dried a-SiO2 substrate with strained Si exposed at the surface and free OH at 1.4 groups/nm², tetrakis(ethylmethylamido)hafnium adsorbed, surface cell area 1.45 nm², p = 10 Pa by transition-state theory on rev-vdW-DF2//r²SCAN+rVV10 (remark: not checked against measurements; one patch of a glass that a learned potential made; the slab has a lower form) → log10 of the equilibrium site occupancy (fraction of sites) by the intact molecule at 250 °C, neglecting reactions 0.0